Formula, System, Functional, Remark, Log10 of the rate constant of the reaction from the adsorbed state in s⁻¹ (250 °C)
"amorphous Si3N4, surface groups: 4.3 NH2/nm² + 4.3 NH/nm²", "reaction [C5H7O2]* + HfCpCl3 → Cl* + [C5H7O2]Hf(C5H5)Cl2 (HfCpCl3 = trichloro(cyclopentadienyl)hafnium) at a full inhibitor layer of acetylacetone (enol) (bound by Hacac + NH2* → C5H7O2* + NH3; 3.4 per nm²), less one molecule per cell,, supercell area 1.16 nm², p_gas = 10 Pa", transition-state theory on HSE06-D3(BJ)//r2SCAN+rVV10, not checked against measurements; its edge-sharing tetrahedra may be unusually reactive; one patch of a glass that a learned potential made; the slab has a lower form; with estimated vibrations, -9.7
"methyl-terminated amorphous SiO2 with residual OH (2.8 Si-CH3 and 1.4 OH per nm²), a model of SiOCH", "reaction [C2H3O2]* + Ru(EtCp)(NC4H4) → EtCp* + [C2H3O2]Ru(NC4H4) (Ru(EtCp)(NC4H4) = (ethylcyclopentadienyl)(pyrrolyl)ruthenium) at a full inhibitor layer of acetic acid (bound by AcOH + OH* → C2H3O2* + H2O; 0.7 per nm²), supercell area 1.45 nm², p_gas = 10 Pa", transition-state theory on ωB97M-V//r2SCAN+rVV10, "not checked against measurements; a higher saddle may lie on the way; from a constrained structure, not a true saddle; one patch of a glass that a learned potential made; the constraint may raise the top; the slab may have a lower form; with estimated vibrations", -26.0
amorphous HfO2 with 6.7 OH per nm², "reaction O-H* + HfCp(NMe2)3 → O-Hf(NMe2)3* + CpH (HfCp(NMe2)3 = (cyclopentadienyl)tris(dimethylamido)hafnium), 1.19 nm² cell, gas at 10 Pa", transition-state theory on HSE06-D3(BJ)//r2SCAN+rVV10, r2SCAN+rVV10 missed its lab check on sticking probabilities; a higher saddle may lie on the way; crowded by its periodic images; includes a rearrangement of the surface; one patch of a glass that a learned potential made; other bonds change too; with estimated vibrations, 1.7
a-Al2O3 with a surface OH coverage of 7.2 per nm², "reaction HfCp(OMe)3 → Hf(C5H5)(OMe)2* + OMe* (HfCp(OMe)3 = (cyclopentadienyl)trimethoxohafnium), supercell area 1.11 nm², p_gas = 10 Pa", transition-state theory on ωB97M-V//r2SCAN+rVV10, r2SCAN+rVV10 missed its lab check on sticking probabilities; a lower path may exist; crowded by its periodic images; one patch of a glass that a learned potential made; the slab has a lower form; with estimated vibrations, 9.2
bare TiN(100) slab, "reaction RuCp2 → C10H9Ru* + H* (by C-H scission, on the surface's metal atoms; RuCp2 = bis(cyclopentadienyl)ruthenium) at a full inhibitor layer of butanal (bound by butanal → C4H7O* + ½ H2; 5.6 per nm²), supercell area 1.78 nm², p_gas = 10 Pa", transition-state theory on optB88-vdW//r2SCAN+rVV10, "not checked against measurements; from a constrained structure, not a true saddle; with estimated vibrations", -41.1
clean Ru(0001), "reaction HCOOH → CHO2* + H* (by C-H scission), supercell area 1.01 nm², p_gas = 10 Pa", transition-state theory on optB88-vdW//r2SCAN+rVV10, r2SCAN+rVV10 missed its lab check on sticking probabilities; a lower path may exist; the saddle may be that of another motion, 7.9
bare W(110), "reaction HfCp(NMe2)3 → C11H22HfN3* + H* (by C-H scission; HfCp(NMe2)3 = (cyclopentadienyl)tris(dimethylamido)hafnium) at a full inhibitor layer of butylphosphonic acid (bound by BuPO3H2 → PC4H10O3* + ½ H2; 5.4 per nm²), less one molecule per cell,, 1.48 nm² cell, gas at 10 Pa", transition-state theory on optB88-vdW//r2SCAN+rVV10, "not checked against measurements; from a constrained structure, not a true saddle; the reference layer relaxed to a lower form; with estimated vibrations", -49.6
clean Mo(110), "reaction Mo(NtBu)2(NMe2)2 → Mo(NtBu)2(NMe2)* + NMe2* (Mo(NtBu)2(NMe2)2 = bis(tert-butylimido)bis(dimethylamido)molybdenum) at a full inhibitor layer of acetylacetone (enol) (bound by Hacac → C5H7O2* + ½ H2; 3.3 per nm²), supercell area 1.54 nm², p_gas = 10 Pa", transition-state theory on rev-vdW-DF2//r2SCAN+rVV10, "not checked against measurements; from a constrained structure, not a true saddle; with estimated vibrations", -44.1